- Ni4Mn (space group I4/m): r²SCAN volume 11.1 Å³ per atom